Calculations on TlTaSe2 (thallium tantalum selenide) in P-6m2 with r²SCAN yield a formation energy of -0.76 eV/atom.